Simulation summary

The reaction Co* + pyridine(g) → Co(py)* (py = pyridine) at a top Co atom (originally bonded to 5 Cl) on CoCl<sub>2</sub>(10-14) facet (surface unit cell of 1.49 nm²) was studied in HSE06-D3(BJ)//r²SCAN+rVV10 (remark: not checked against measurements), where its ligand-uptake reaction energy equals -1.23 eV.
the H-transfer step from adsorbed CH<sub>3</sub>CH<sub>2</sub>CH<sub>2</sub>C to the Pt(111) surface, CH<sub>3</sub>CH<sub>2</sub>CH<sub>2</sub>C* → CH<sub>3</sub>CH<sub>2</sub>CHC* + H* was studied in harmonic transition-state theory on rev-vdW-DF2 (remark: this method missed its lab check on barriers), where its log10 k<sub>fwd</sub> (s⁻¹) at 200 °C equals 4.6, its log10 k<sub>fwd</sub> (s⁻¹) at 300 °C equals 6.1, its log10 k<sub>fwd</sub> (s⁻¹) at 400 °C equals 7.1 and its common logarithm of the rate constant of the back reaction in s⁻¹ per site, at 300 °C and unit coverages equals 6.1.
a chlorotrimethylsilane molecule adsorbed on the clean (110) face of In<sub>0.5</sub>Ga<sub>0.5</sub>As (coverage 0.69 × 10¹⁴ cm⁻², molecular state) was studied in r²SCAN+rVV10 (remark: the alloy is an ordered stand-in), where its total Bader charge summed over the adsorbate atoms, net of nuclear charge equals 0.01 e and its change in vacuum level on adsorption equals -0.73 eV.
Within r²SCAN on r²SCAN+rVV10 geometries, a surface Ru atom (bonded to 9 Ru, and to 2 C of the adsorbate; 0.1 Å above the adsorbate-free surface's top heavy atom; one of 3 alike) beside intact adsorbed benzaldehyde on bare Ru(0001) (coverage 0.99 per nm²) is found to have a Ru Bader charge (ground state) of 0.08 e, a final-state Bader charge of Ru, including the core-hole charge of -0.21 e and a peak-to-peak variation of the initial-state ruthenium 3d5/2 shift among like atoms of 0.09 eV.
Within hybrid DFT (HSE06), a vacancy of Hf next to a vacancy of O in HfSiO4 in I41/amd (charge -3, spin 1/2, about Cs symmetry, nucleus: Si with 3 O at 1.63 Å, with the most spin) (remark: the isotropic part lacks core polarization) is found to have a smallest-magnitude principal value of the ²⁹Si hyperfine tensor of -791 MHz, an intermediate-magnitude principal value of the ²⁹Si hyperfine tensor of -792 MHz and a ²⁹Si A-tensor eigenvalue of greatest magnitude of -951 MHz.
Within r²SCAN + Landauer transport, Si substituting for Cu at the (211) twin boundary in θ-CuAl2 (1.36 at/nm² of solute) (remark: this method missed its lab check on pure metals' clean boundaries; may include another fault beside the boundary; may not be converged) is found to have an added area-specific resistance vs. the undoped boundary of 0.043 fΩ m², an areal resistance of 0.957 fΩ m², a R̄ of 47.6 % and a Landauer conductance per unit area of 0.4981 ×10¹⁵ S/m².
Within optB88-vdW//rev-vdW-DF2, the reaction H2O* + Cl* → HCl* + OH* on Si-terminated tetragonal MoSi2(112) (remark: the same calculation in rev-vdW-DF2 missed its lab check; a lower minimum lies just before the saddle; the top lies below the separated reactants or products) is found to have a barrier height from the separately adsorbed reactants of 0.26 eV.
a free-standing (011) film of 8 cation layers cut from polar orthorhombic (Pca21) Hf0.5Zr0.5O2 (polar axis c, Hf and Zr in alternate planes, 1×2 cell, with 1 × (OH⁻ added on the positive face and H⁺ added on the negative face) per 75 Å² cell) was studied in r²SCAN+rVV10 (remark: not checked against measurements), where its cation interlayer relaxation Δd_7,8 vs. bulk (counted from the P+ surface) equals -13.9 %.
Within r²SCAN+rVV10, rutile TiO<sub>2</sub> with 2 Ti replaced by Al and 1 oxygen vacancy in a supercell of 16 formula units (lowest-energy configuration found, (110) film epitaxially strained to RuO<sub>2</sub>, space group Cm) (remark: not checked against measurements; the rutile cell can't hold a distortion that may lower it; for one orientation of the dopants) is found to have a mean aluminum–ligand distance of 1.915 angstrom, a shortest Al bond length of 1.871 angstrom, an Al-site ECoN of 5.9, a largest Al displacement magnitude u<sub>max</sub> from ideal positions of 0.06 angstrom, a mean titanium–ligand distance of 1.935 angstrom and a shortest Ti bond length of 1.754 angstrom.
Within scalar-relativistic PBE0, a free pair of neutral titanium and thallium atoms (lowest state found, classical two-body scattering using the repulsive portion of V(R), COM collision energy) (remark: not checked against measurements) is found to have an elastic momentum-transfer cross section Q<sub>m</sub> at 100 eV of 4.80 Å², an elastic momentum-transfer cross section Q<sub>m</sub> at 300 eV of 2.94 Å², an elastic momentum-transfer cross section Q<sub>m</sub> at 1000 eV of 1.61 Å² and an elastic momentum-transfer cross section Q<sub>m</sub> at 3000 eV of 0.861 Å².
Within r²SCAN+rVV10, Zn and Si co-doped wurtzite AlN (8.33% and 8.33% of cation sites, respectively) ((0001) film, -1% biaxial strain, one Al<sub>40</sub>Zn<sub>4</sub>Si<sub>4</sub>N<sub>48</sub> SQS, single-domain) is found to have a clamped-ion contribution to the piezoelectric constant e33 of -0.53 C/m², an e33, ionic part of 1.75 C/m² and a C33 at fixed internal atomic coordinates of 504 GPa.
Within ωB97M-V//PBE0-D3(BJ), the gas-phase reaction ZnH(iBu) → Zn + isobutane (remark: not checked against measurements) is found to have a reaction enthalpy at 298 K of -41.3 kJ mol⁻¹, a free energy change ΔG for the reaction at 298 K, 1 bar of -72 kJ mol⁻¹, a free energy change ΔG for the reaction at 500 K, 1 bar of -93 kJ mol⁻¹ and a free energy change ΔG for the reaction at 700 K, 1 bar of -114 kJ mol⁻¹.
Pt<sub>Mg</sub> in rocksalt MgO (neutral charge state, spin magnetic moment 2 μ<sub>B</sub>) was studied in r²SCAN + T-matrix and Boltzmann transport (remark: this method missed its lab check; leaves out scattering by the defect's spin or reorientation), where its n<sub>defect</sub> for a 10% reduction in κ<sub>L</sub> at 300 K equals 1.7e+19 cm^-3 and its n<sub>defect</sub> for a 50% reduction in κ<sub>L</sub> at 300 K equals 2.9e+20 cm^-3.
Within DFT (r2SCAN), a Ga atom (bonded to 5 O; 2.97 Å from the defect) at interstitial H (charge -1; as a hydroxyl; nearest metals Zn at 2.3 Å, Zn at 2.4 Å, Ga at 3.0 Å, In at 3.0 Å and Zn at 3.0 Å) in amorphous InGaZnO4 of low density (5.53 g/cm³) (remark: not checked against measurements; a learned potential made the glass; metals trap two of the electrons, and in HSE06 such forms are almost never as stable as charge +1; includes a lasting rearrangement of the glass; without the cell's charged background, about 0.2 eV higher per unit of positive charge; with the core hole its sign may differ) is found to have an initial-state Ga 1s core-level shift (CLS) from the mean Ga binding energy in the defect-free film of -0.03 eV and an initial-state ΔBE(Ga 1s) vs. the same atom without the defect of -0.19 eV.
Within a collision-limit estimate on CCSD(T)//PBE0-D3(BJ) with Lindemann falloff, the gas-phase reaction SiBr3CH3 → SiBr2CH3 + Br (remark: not checked against measurements) is found to have a log10 of the upper-bound first-order rate constant (s⁻¹) at 300 °C under 100 Pa of N<sub>2</sub> of -17.5.
Within HSE06-D3(BJ)//r²SCAN+rVV10, the etch step (*Ge)(*Si)SiF2 + HF(g) → (*Si)SiF3 + *GeH (HF breaking the Si-Ge back bond; once the site has reacted with 1 HF) on Si<sub>0.5</sub>Ge<sub>0.5</sub>(100)-(2×1), with one H on each dimer atom (initial bond lengths of one Si at the site: Si–F 1.60 and 1.60 Å, Si–Si 2.35 Å, Si–Ge 2.38 Å, 1.22 nm² surface cell) (remark: not checked against measurements; one random arrangement of the alloy) is found to have a binding energy of the reactant on the surface before reaction (negative if bound) of -0.14 eV and a product energy with respect to the separated reactants of -0.89 eV.